Relaxed structures from a DFT study of an NbOI2-type monolayer of NbOI2; at +4% strain along the halogen-bridged axis with the other axis held

They can include metastable forms, forms that only their symmetry keeps from distorting, and reference structures, such as a clean host or a free molecule. Many lattices were held, and may come from another functional.

A free-standing sheet (4 I, 2 Nb and 2 O atoms), relaxed in r2SCAN+rVV10:
8
Lattice="3.8938 0 0 0 7.8116 0 0 0 19" pbc="T T F"
I 0.05 0 7.24
I 0.05 3.906 7.661
Nb 0.05 1.622 9.5
O 1.996 1.649 9.5
Nb 0.05 6.19 9.5
O 1.996 6.163 9.5
I 0.05 3.906 11.339
I 0.05 0 11.76

A free-standing sheet (4 I, 2 Nb and 2 O atoms), relaxed in r2SCAN+rVV10:
8
Lattice="3.8938 0 0 0 7.8116 0 0 0 19" pbc="T T F"
I 0.022 0 7.274
I 0.012 3.906 7.695
Nb 0.134 1.622 9.533
O 1.976 1.65 9.533
Nb 0.134 6.189 9.533
O 1.977 6.161 9.532
I 0.012 3.906 11.37
I 0.022 0 11.792

A free-standing sheet (4 I, 2 Nb and 2 O atoms), relaxed in r2SCAN+rVV10:
8
Lattice="3.8938 0 0 0 7.8116 0 0 0 19" pbc="T T F"
I 0.05 0 7.239
I 0.05 3.906 7.664
O 2.001 1.642 9.5
Nb 3.849 1.621 9.5
Nb 0.144 6.191 9.5
O 1.992 6.169 9.5
I 0.05 3.906 11.336
I 0.05 0 11.761

A free-standing sheet (4 I, 2 Nb and 2 O atoms), relaxed in r2SCAN+rVV10 while held at one point of the path of reversal:
8
Lattice="3.8938 0 0 0 7.8116 0 0 0 19" pbc="T T F"
I 0.049 0 7.272
I 0.05 3.906 7.696
O 2 1.643 9.533
Nb 3.849 1.621 9.533
Nb 0.144 6.19 9.533
O 1.991 6.169 9.533
I 0.05 3.906 11.369
I 0.05 0 11.794

A free-standing sheet (4 I, 2 Nb and 2 O atoms), relaxed in r2SCAN:
8
Lattice="3.9155 0 0 0 7.852 0 0 0 19" pbc="T T F"
I 0.05 0 7.244
I 0.05 3.926 7.662
Nb 0.05 1.632 9.5
O 2.008 1.657 9.5
Nb 0.05 6.22 9.5
O 2.008 6.195 9.5
I 0.05 3.926 11.338
I 0.05 0 11.756

A free-standing sheet (4 I, 2 Nb and 2 O atoms), relaxed in r2SCAN:
8
Lattice="3.9155 0 0 0 7.852 0 0 0 19" pbc="T T F"
I 0.018 0 7.278
I 0.006 3.926 7.697
Nb 0.153 1.632 9.533
O 1.98 1.659 9.533
Nb 0.153 6.219 9.533
O 1.98 6.193 9.532
I 0.006 3.926 11.369
I 0.018 0 11.788

A free-standing sheet (4 I, 2 Nb and 2 O atoms), relaxed in r2SCAN:
8
Lattice="3.9155 0 0 0 7.852 0 0 0 19" pbc="T T F"
I 0.05 0 7.242
I 0.05 3.926 7.666
O 2.017 1.648 9.5
Nb 3.848 1.631 9.5
Nb 0.167 6.221 9.5
O 1.998 6.204 9.5
I 0.05 3.926 11.334
I 0.05 0 11.758

A free-standing sheet (4 I, 2 Nb and 2 O atoms), relaxed in r2SCAN while held at one point of the path of reversal:
8
Lattice="3.9155 0 0 0 7.852 0 0 0 19" pbc="T T F"
I 0.05 0 7.275
I 0.05 3.926 7.699
O 2.017 1.648 9.533
Nb 3.848 1.631 9.533
Nb 0.167 6.221 9.533
O 1.998 6.204 9.533
I 0.05 3.926 11.367
I 0.05 0 11.79

A free-standing sheet (4 I, 2 Nb and 2 O atoms), relaxed in PBEsol:
8
Lattice="3.8598 0 0 0 7.7651 0 0 0 19" pbc="T T F"
I 0.049 0 7.261
I 0.049 3.883 7.686
Nb 0.038 1.618 9.5
O 1.979 1.652 9.5
Nb 0.06 6.147 9.5
O 1.979 6.113 9.5
I 0.049 3.883 11.314
I 0.049 0 11.739

A free-standing sheet (4 I, 2 Nb and 2 O atoms), relaxed in LDA:
8
Lattice="3.8337 0 0 0 7.6983 0 0 0 19" pbc="T T F"
I 0.049 0 7.272
I 0.049 3.849 7.695
Nb 0.049 1.604 9.5
O 1.966 1.642 9.5
Nb 0.049 6.094 9.5
O 1.966 6.057 9.5
I 0.049 3.849 11.305
I 0.049 0 11.728
